{"compound": "LaAu2Ag2", "space_group": "I4/mmm", "method": "WC", "electronic DOS in a window of about ±0.2 eV centered on the Fermi energy [states/eV per atom]": 0.419}
{"compound": "Hg1 Mg1 Te2", "space_group": "#31", "method": "AM05", "B0 [GPa]": 31}
{"compound": "Au2HgSiS3Te", "space_group": "Cm", "system": "+1.5% biaxial strain in the (001) plane", "method": "DFT-PBEsol", "remark": "without LO-TO splitting", "maximum zone-center phonon frequency (no LO-TO splitting) [cm^-1]": 495}
{"compound": "AgLa2Y", "space_group": "I-4m2", "system": "on the lattice of MgLa2Y", "method": "DFT-HSE06", "mean Fermi velocity ⟨vF⟩ [10⁵ m/s]": 2.567}
{"compound": "Be5STe4", "space_group": "Imm2", "method": "DFT-HSE06", "remark": "doubtful: it includes the strain energy of another functional's geometry", "E_f [eV per atom]": -0.6}
{"compound": "BaAuO2", "space_group": "C2/m", "method": "PET-OMAD-S (machine-learned potential)", "B0 [GPa]": 80}
{"compound": "Mo2CP", "space_group": "P63/mmc", "system": "on the lattice of V2CP", "method": "DFT-HSE06", "remark": "doubtful", "electronic DOS in a window of about ±0.2 eV centered on the Fermi energy [states/eV per atom]": 0.378}
{"compound": "N3 W1 Zr2", "space_group": "#71", "method": "DFT-HSE06", "remark": "without LO-TO splitting", "maximum zone-center phonon frequency (no LO-TO splitting) [cm^-1]": 552}
{"compound": "Be1 Ge1 Mg1 Te4", "space_group": "#82", "method": "DFT-r2SCAN", "E_f [eV per atom]": -0.4}
{"compound": "ScZrTi2As2", "space_group": "I4mm", "method": "MACE-MPA-0 (machine-learned potential)", "E_f [eV per atom]": -1.0}
{"compound": "Y2GeO5", "space_group": "Cmc21", "system": "+1% biaxial strain in the (001) plane", "method": "DFT-r2SCAN", "E(ε) − E(0) [meV atom⁻¹]": 1.997, "average in-plane normal stress (+ tensile, − compressive) [GPa]": 2.345}
{"compound": "Bi2TeO6", "space_group": "Ccce", "system": "on the lattice of Bi2SeO6", "method": "EV93", "calculated lowest direct bandgap [eV]": 1.650}
{"compound": "Ag2 Cd1 Ge1 S4", "space_group": "#121", "method": "DFT-HSE06", "E_f [eV per atom]": -0.4}
{"compound": "Al1 Cs1 Si1", "space_group": "#194", "method": "PET-OMat-S+D3(BJ) (machine-learned potential)", "B0 [GPa]": 32}
{"compound": "Ba1 Ga2 Ni1", "space_group": "#166", "system": "with the lattice vectors of BaIrGa2", "method": "DFT-r2SCAN", "avg. NN distance rNN [Å]": 2.769, "⟨dNN⟩ (Ni site, 6-fold coordination) [Å]": 2.535}
{"compound": "Al5 Cu4 Pt1", "space_group": "#123", "system": "with the lattice vectors of Ir4PtAl5", "method": "DFT-HSE06", "electronic DOS in a window of about ±0.2 eV centered on the Fermi energy [states/eV per atom]": 0.236}